Simulation summary

1. Sr11Ru4O24 (space group I4_1/a, No. 88): hybrid DFT (HSE06) calculated least direct gap 1.28 eV
2. K7Ta(SO4)6 (space group R-3): DFT (r2SCAN) calculated least direct gap 4.15 eV, calculated band gap with spin-orbit coupling 4.02 eV